r2SCAN predicts that NbSc$_2$N$_3$(10-12) surface (P-3m1, #164) has a surface energy of 1.42 J/m2. r2SCAN gives Al$_2$MnSi(100) surface (P4$_2$nm, #102) (no spin) a surface energy of 1.80 J/m2. r2SCAN gives the (101) surface of FeAl (P4/mmm) a surface energy of 1.80 J/m2. r2SCAN gives Gd$_2$RaO$_4$(100) surface (Pnma, #62) (no spin) a surface energy of 0.84 J/m2. r2SCAN gives the (10-1) surface of Sr2InRuO6 (P21/c) a surface energy of 1.35 J/m2. r2SCAN predicts that RuBe$_8$Cd$_{15}$O$_{24}$(11-1) surface (P1, #1) (remark: may be polar) has a surface energy of 0.92 J/m2. r²SCAN+rVV10 predicts that BeZr$_3$P$_2$(102) surface (Pnma, #62) has a surface energy of 2.13 J/m2. r²SCAN+rVV10 predicts that ordered Sb$_2$Te$_{1.5}$Se$_{1.5}$(11-20) surface (R3m, #160) has a surface energy of 0.49 J/m2.